DFT results

We ran r2SCAN meta-GGA on an H atom (of a hydroxyl; nearest O at 0.994 and 1.72 Å; its O has In at 2.15 Å (which has 6 O), In at 2.17 Å (5 O), In at 2.40 Å (6 O)) at interstitial H (charge +1; as a hydroxyl; nearest metals In at 2.6 Å, Ga at 2.6 Å, In at 2.7 Å, In at 3.1 Å and In at 3.2 Å) in amorphous In-Ga-Zn oxide (In:Ga:Zn = 2:1:3) (remark: such values missed their lab check, which had only other elements; a learned potential made the glass; includes a lasting rearrangement of the glass) and found that its ²H quadrupolar coupling constant (C_Q) is 0.206 MHz and its quadrupole asymmetry parameter η is 0.06.
When an H atom (neighbours Zn at 1.61 Å (which has 3 O), In at 2.02 Å (4 O); nearest O at 2.59 and 2.65 Å) at an O vacancy with one H 2.1 Å away (charge -1; as H on metal; the missing O was bonded to 2 In, 1 Ga and 1 Zn; the metals nearest to the vacant site are In at 1.3 Å, In at 2.1 Å, Ga at 2.3 Å, Zn at 2.7 Å and Ga at 3.4 Å) in amorphous InGaZnO4 (cooled at 3 K/ps) is calculated with r2SCAN meta-GGA (remark: such values missed their lab check, which had only other elements; a learned potential made the glass; metals trap two of the electrons, and in HSE06 such forms are almost never as stable as charge +1), the ²H quadrupolar coupling constant (C_Q) is 0.062 MHz and the quadrupole asymmetry parameter η is 0.24.